| formula | system | functional | remark | molecular adsorption energy (negative if bound) [eV] |
|---|---|---|---|---|
| amorphous SiO2 with 4.1 OH per nm² | MoCl5 adsorbed on a full inhibitor layer of 2,2,6,6-tetramethyl-3,5-heptanedione (enol) (bound by Hthd + OH* → C11H19O2* + H2O; 1.4 per nm²), less one molecule per cell,, 1.45 nm² cell | r2SCAN+rVV10 | not checked against measurements; one patch of a glass that a learned potential made; the slab has a lower form | -1.27 |